First-principles data

We ran DFT (r2SCAN) on the (01-12) BaCa<sub>6</sub>O(PO<sub>4</sub>)<sub>4</sub> surface (No. 166) and found that its surface energy γ is 0.9 J m⁻².
When the (101) La<sub>2</sub>SiSb surface (No. 63) is calculated with DFT (r2SCAN), the surface energy γ is 0.6 J m⁻².
When the (110) ZrNi<sub>4</sub>Sb<sub>2</sub> surface (No. 136) (non-spin-polarized) is calculated with DFT-LDA, the surface energy γ is 1.4 J m⁻².
When the (010) surface of MgPt3Sn5 (Imm2) is calculated with DFT (PBEsol), the surface energy γ is 0.9 J m⁻².
When the (010) Sb<sub>2</sub>SeBr<sub>4</sub> surface (No. 1) is calculated with r2SCAN+rVV10, the surface energy γ is 0.2 J m⁻².
We ran DFT (r2SCAN) on the (100) surface of ZrPtSi (F-43m) and found that its surface energy γ is 2.0 J m⁻².
When the (201) Sb(BF<sub>4</sub>)F<sub>4</sub> surface (No. 63) is calculated with r2SCAN+rVV10, the surface energy γ is 0.1 J m⁻².
We ran r2SCAN+U on the (1-13) Ni<sub>7</sub>Co<sub>2</sub>O<sub>10</sub> surface (No. 2) and found that its surface energy γ is 1.1 J m⁻².
We ran DFT (r2SCAN) on the (010) Eu<sub>3</sub>GaO surface (No. 11) and found that its surface energy γ is 0.7 J m⁻².
When the (10-11) Ni<sub>3</sub>Al<sub>2</sub>Si<sub>3</sub> surface (No. 166) (non-spin-polarized) is calculated with DFT (r2SCAN), the surface energy γ is 1.6 J m⁻².
We ran DFT (r2SCAN) on the (103) surface of ThOs2P2 (P4/nmm) and found that its surface energy γ is 1.6 J m⁻².
When the (01-12) surface of Cs6SnO (R3m) is calculated with r2SCAN+rVV10, the surface energy γ is 0.2 J m⁻².
We ran DFT (r2SCAN) on the (010) LaPd<sub>5</sub>Hg<sub>4</sub> surface (No. 65) and found that its surface energy γ is 0.4 J m⁻².
We ran DFT (r2SCAN) on the (110) BaAlSi surface (No. 198) and found that its surface energy γ is 0.6 J m⁻².
We ran r2SCAN+rVV10 on a (110)-oriented surface of uzonite (As<sub>4</sub>S<sub>5</sub>) and found that its surface energy γ is 0.2 J m⁻².
When the (100) surface of Ag7MnO12 (F-43m) (no spin) is calculated with DFT (r2SCAN), the surface energy γ is 0.7 J m⁻².
We ran r2SCAN+rVV10 on the (010) Ag<sub>2</sub>CdSnSe<sub>2</sub>S<sub>2</sub> surface (No. 6) and found that its surface energy γ is 0.4 J m⁻².
When the (211) MnAl surface (No. 51) is calculated with DFT (r2SCAN), the surface energy γ is 1.6 J m⁻².
When the (112) Y<sub>4</sub>Al<sub>4</sub>O<sub>11</sub> surface (No. 1) is calculated with DFT (r2SCAN), the surface energy γ is 1.6 J m⁻².
We ran r2SCAN+rVV10 on the (100) surface of Be2AlSbTe2 (Imm2) and found that its surface energy γ is 0.5 J m⁻².
We ran DFT (PBEsol) on the (211) surface of SnWO4 (P213) and found that its surface energy γ is 0.3 J m⁻².
When the (101) Zr<sub>4</sub>Mn<sub>3</sub>Fe<sub>3</sub>Co<sub>2</sub> surface (No. 38) is calculated with DFT (r2SCAN), the surface energy γ is 2.3 J m⁻².
When the (11-24) LaPdSb surface (No. 186) is calculated with DFT (r2SCAN), the surface energy γ is 0.9 J m⁻².
When the (40-41) Mg<sub>3</sub>Ni<sub>3</sub>Al<sub>2</sub> surface (No. 166) (non-spin-polarized) is calculated with DFT (r2SCAN), the surface energy γ is 1.5 J m⁻².